Computed values

Crystal  Space group  Functional  Remark  κe (Wiedemann–Franz, 300 K) [W/(m K)]  K/G  Longitudinal wave velocity [km/s]  Transverse wave speed cT [km/s]  vm [km/s]  Debye temperature [K]  Minimum lattice thermal conductivity [W/(m K)]
Sc5Ru4Pd  P4/mmm  r²SCAN  metallic, and in good metals electrons carry most of the heat  95  2.48  5.49  2.81  3.15  368  0.95
Nb2 Ta1 W3  No. 123  r²SCAN  metallic, and in good metals electrons carry most of the heat  120  3.32  4.78  2.22  2.50  290  0.78
Ga1 Ir4 Mg1 Zn2  No. 123  r²SCAN  metallic, and in good metals electrons carry most of the heat  150  2.07  4.85  2.63  2.94  364  0.98
Al3 Ca1 Zn1  No. 107  r²SCAN  metallic, and in good metals electrons carry most of the heat  69  1.25  6.62  4.12  4.54  501  1.1